Calculated properties

Crystal & Space group & Method & Maximum local spin moment [μB] \\
\hline
CuMnF6 & P42nm & r2SCAN & 3.020 \\